Computed values

rev-vdW-DF2 gives the reaction NbH2Cp2* → NbHCp2* + H* on Si-terminated NbSi2(10-12) (remark: this method missed its lab check) an activation barrier from the adsorbed reactant of 0.47 eV.
optB88-vdW//rev-vdW-DF2 predicts that the bond scission of adsorbed HCOO that gives CO2* and H* on iridium (111) (remark: the same calculation in rev-vdW-DF2 missed its lab check) has an activation barrier from the adsorbed reactant of 1.25 eV.
rev-vdW-DF2 predicts that SiCl2F* → SiClF* + Cl* on the Si-terminated CoSi2(111) surface (remark: this method missed its lab check) has an activation barrier from the adsorbed reactant of 0.35 eV.
rev-vdW-DF2 predicts that cyclo[C(CH2CH2)CH(O)CHCHCHCH]* → cyclo[C(CH2CH)CH(O)CHCHCHCH]* + H* on Ru(10-11) (remark: this method missed its lab check) has an activation barrier from the adsorbed reactant of 0.29 eV.
RPBE//rev-vdW-DF2 gives the splitting of adsorbed Al(N(CH3)2)3Cl into surface-bound Al(N(CH3)2)3 and one chlorine adatom on the aluminum-terminated (100) face of RuAl an activation barrier from the adsorbed reactant of 0.71 eV.
rev-vdW-DF2 predicts that the reaction SiCl2I* → SiCl2* + I* on Mo/Si-terminated tetragonal MoSi2(110) (remark: this method missed its lab check; the top lies below the separated reactants or products) has an activation barrier from the adsorbed reactant of 0.08 eV.
r2SCAN+rVV10//rev-vdW-DF2 predicts that breakdown of CHCHCCH already adsorbed on molybdenum (110) into C2H2* and CHC* (remark: the same calculation in rev-vdW-DF2 missed its lab check) has an activation barrier from the adsorbed reactant of 0.40 eV.
rev-vdW-DF2 predicts that the reaction CHNC(CH3)NC* → CNC(CH3)NC* + H* on Co(0001) (remark: this method missed its lab check) has an activation barrier from the adsorbed reactant of 0.23 eV.
rev-vdW-DF2 predicts that the reaction AlH(N(CH3)2)2* → AlH(N(CH3)2)* + N(CH3)2* on Al/Rh-terminated RhAl(110) (remark: this method missed its lab check) has an activation barrier from the adsorbed reactant of 0.90 eV and an energy of the transition state relative to the gas-phase reactant of -2.45 eV.
rev-vdW-DF2 gives Al–Cp bond cleavage in adsorbed Al(CH3CH(CH2)CH3)(Cp) that leaves both Al(CH3CH(CH2)CH3) and Cp bound to Al/Sc-terminated Al3Sc(111) (remark: this method missed its lab check) an activation barrier from the adsorbed reactant of 0.16 eV.
r2SCAN+rVV10//rev-vdW-DF2 predicts that the reaction Ni(CH2CHCH2)* → Ni* + CH2CHCH2* on Ni-terminated δ-Ni2Si(100) (axes b < a < c) (remark: the same calculation in rev-vdW-DF2 missed its lab check; the saddle has no imaginary mode on a rigid slab) has an activation barrier from the adsorbed reactant of 0.40 eV.
optB88-vdW//rev-vdW-DF2 gives CO* dissociation to C* and O* on the Rh(211) surface in the presence of preadsorbed oxygen (7.5 atoms/nm²) (supercell area of 1.07 nm²) (remark: the same calculation in rev-vdW-DF2 missed its lab check on clean surfaces' barriers; the layer rearranges into a higher form than its reference, and a lower one may exist; the barrier may be too low, as DFT didn't follow the whole path) an activation barrier from the adsorbed reactant of 2.91 eV, a reverse activation barrier from the separately adsorbed products of 1.32 eV, an energy of the transition state relative to the gas-phase reactant of 1.31 eV and an energy of the transition state less that on the clean surface, both relative to the gas of 1.64 eV.
optB88-vdW//rev-vdW-DF2 predicts that the bond scission of adsorbed CH3C(CH2)NH that gives CH3C(CH2)N* and H* on copper (111) (remark: the same calculation in rev-vdW-DF2 missed its lab check) has an activation barrier from the adsorbed reactant of 1.72 eV.
optB88-vdW//rev-vdW-DF2 predicts that the reaction cyclo[C(CCH3)CHCHCHCH]* → cyclo[C(CCH3)CCHCHCH]* + H* on Al/Ni-terminated NiAl(110) (remark: the same calculation in rev-vdW-DF2 missed its lab check) has an activation barrier from the adsorbed reactant of 0.57 eV.
optB88-vdW//rev-vdW-DF2 gives the reaction NHNH* → 2 NH* on Mo/N-terminated β-Mo2N(001) (remark: the same calculation in rev-vdW-DF2 missed its lab check) an activation barrier from the adsorbed reactant of 1.10 eV and an energy of the transition state relative to the gas-phase reactant of -2.48 eV.
RPBE//rev-vdW-DF2 gives COH* → OH* + C* on Si-terminated PtSi(011) (b < a < c setting) (remark: the surface itself rearranges) an activation barrier from the adsorbed reactant of 1.55 eV.
rev-vdW-DF2 gives the bond scission of adsorbed CH3CH2CHC that gives CH3CHCHC* and H* on nickel (111) (remark: this method missed its lab check) an activation barrier from the adsorbed reactant of 0.81 eV.
r2SCAN+rVV10//rev-vdW-DF2 gives the reaction AlI2* → AlI* + I* on Al-terminated θ-CuAl2(001) (remark: the same calculation in rev-vdW-DF2 missed its lab check) an activation barrier from the adsorbed reactant of 0.38 eV.
optB88-vdW//rev-vdW-DF2 gives the reaction Ta(N(CH3)2)2(NH)* → Ta(N(CH3)2)2N* + H* on N-terminated ε-TaN(10-11) (remark: the same calculation in rev-vdW-DF2 missed its lab check) an activation barrier from the adsorbed reactant of 0.93 eV.
optB88-vdW//rev-vdW-DF2 gives F–H bond scission of HF* to F* + H* over the Al/Ir termination of IrAl(110) (remark: the same calculation in rev-vdW-DF2 missed its lab check) an activation barrier from the adsorbed reactant of 0.03 eV and an energy of the transition state relative to the gas-phase reactant of -0.26 eV.
rev-vdW-DF2 gives the decomposition of adsorbed cyclo[CH(SiI3)CHCHCHCH] to surface-bound cyclopentadienyl and SiI3 on the silicon-terminated (021) face of C49-TiSi2 (lattice constants a < c < b) (remark: this method missed its lab check) an activation barrier from the adsorbed reactant of 0.95 eV and an energy of the transition state relative to the gas-phase reactant of -0.41 eV.
r2SCAN+rVV10//rev-vdW-DF2 gives SiCl3N(CH3)2* → SiCl2N(CH3)2* + Cl* on the Si-terminated NiSi2(111) surface (remark: the same calculation in rev-vdW-DF2 missed its lab check) an activation barrier from the adsorbed reactant of 0.84 eV and an energy of the transition state relative to the gas-phase reactant of 0.21 eV.
rev-vdW-DF2 predicts that the reaction cyclo[C(CH2CH3)(SiI)CHCHCHCH]* → (EtCp)* + SiI* on Si-terminated IrSi(011) (axes b < a < c) (remark: this method missed its lab check) has an activation barrier from the adsorbed reactant of 0.97 eV.
rev-vdW-DF2 predicts that the surface dissociation step CH3CHCH3* + * → CH3CCH3* + H* on Ni/Si-terminated NiSi(111) (remark: this method missed its lab check; the barrier may be too low, as DFT didn't follow the whole path) has an activation barrier from the adsorbed reactant of 1.45 eV.
rev-vdW-DF2 predicts that the reaction CH3NH* → CH2NH* + H* on Si-terminated ZrSi2(021) (axes c < a < b) (remark: this method missed its lab check) has an activation barrier from the adsorbed reactant of 1.40 eV.
optB88-vdW//rev-vdW-DF2 gives the reaction SiClI2* → SiI2* + Cl* on Si-terminated Mo3Si(110) (remark: the same calculation in rev-vdW-DF2 missed its lab check) an activation barrier from the adsorbed reactant of 0.61 eV.
r2SCAN+rVV10//rev-vdW-DF2 gives the surface dissociation step AlI3* + * → AlI2* + I* on Al/Co-terminated CoAl(110) (remark: the same calculation in rev-vdW-DF2 missed its lab check; an adsorbate has partly split; it probably has a faster way to split; the slab's lower magnetic state isn't used) an activation barrier from the adsorbed reactant of 0.19 eV.